First-principles data

1. amorphous InGaZnO4 with 6.9 OH per nm², surface Ga atom (bonded to H and 3 O; 1.0 Å below the adsorbate-free surface's top heavy atom) beside reacted B2H6 (split into B2H5 (on O) and H (on Ga)), coverage 0.86 per nm²: HSE06 ΔSCF on r2SCAN+rVV10 geometries (remark: its lab check passed, but had no case like this; one small patch, and a learned potential made the glass; the surface is metastable, as it has a lower form; its calibration, in a metal, may not carry over; other products may be lower) BE(Ga 2p3/2) relative to E$_{vac}$ of the surface prior to adsorption (single-line experimental calibration) 1122.07 eV
2. SiO$_{2}$ (amorphous, dried, strained and exposed Si, free OH: 1.4/nm²), Cl atom (bonded to Mo, and to Si of the surface) of intact adsorbed MoOCl4, coverage 0.69 × 10¹⁴ cm⁻²: r2SCAN+rVV10 (remark: one small patch, and a learned potential made the glass; the surface is metastable, as it has a lower form; at best metastable, as a reacted form is lower) d(Cl–Mo) 2.51 Å, chlorine–silicon bond distance to the surface 2.24 Å, height h above the top non-H atom of the adsorbate-free slab 0.5 Å